First-principles data

1. monoclinic ordered Hf₀.₂₅Zr₀.₅Ti₀.₂₅N (Cm, monoclinic): PW91 (remark: doubtful: it includes the strain energy of another functional's geometry) energy relative to the Pmm2 order with 62% unlike pairs -5.623 meV/atom